Calculated properties

ordered Mg₀.₇Zn₀.₃O (Pmmm)
functional: r2SCAN
K0: 174 GPa

ScGaN2 (Pna21)
functional: r2SCAN
K0: 164 GPa

SnSe₅ (C2/m)
functional: r²SCAN+rVV10
K0: 33 GPa

MgInAl₂AsSe₄ (P1)
functional: r²SCAN+rVV10
K0: 40 GPa

Sc₈InSe₃S₉ (P3̄m1)
functional: r2SCAN
K0: 27 GPa

Ti₆Mo₉CuZnGe₄C₁₂ (P3)
functional: r2SCAN
K0: 230 GPa

La₂Pt₆Si (R3̄m)
functional: LDA
K0: 185 GPa

Sc₂GeO₅ (C2/c)
functional: r2SCAN
K0: 154 GPa

D024 ZrPd₃ (P6₃/mmc)
functional: r2SCAN
K0: 187 GPa

Zr₃AlGe₂Si₃ (Cmcm)
functional: r2SCAN
K0: 123 GPa

Ba₃TeO₆ (R3̄)
functional: r²SCAN+rVV10
K0: 86 GPa

Sb₂SeS₂ (Pnma)
functional: r²SCAN+rVV10
K0: 29 GPa

RuIr3Sn8 (Pm-3m)
functional: r2SCAN
K0: 127 GPa

Zn₂InSbTe₂ (Imm2)
functional: r²SCAN+rVV10
K0: 48 GPa

Pb₂NiF₆ (P3̄)
functional: r²SCAN+U+rVV10
K0: 83 GPa

NaTi₇V₇O₂₄(SO₄) (P1)
functional: r²SCAN+U
K0: 105 GPa

Ni₆As₅Te₃ (P3̄m1)
functional: r2SCAN
K0: 45 GPa

BaZn₄S₅ (P2₁3)
functional: r²SCAN+rVV10
K0: 61 GPa

Na₈Mg₉Al₆SiP₁₆ (P1)
functional: r2SCAN
K0: 46 GPa

RbY₅Te₁₄ (C2/c)
functional: r²SCAN+rVV10
K0: 29 GPa

Ba₃SrSn₂RuO₁₀ (P4/nmm)
functional: r2SCAN
K0: 140 GPa

BaPtSi (P2₁3)
functional: r2SCAN
K0: 81 GPa

Nb6Hg2Ga2C3 (P-3m1)
functional: r²SCAN+rVV10
K0: 167 GPa

Mg₃ZnSc₈Se₁₆ (R3m)
functional: r²SCAN+rVV10
K0: 66 GPa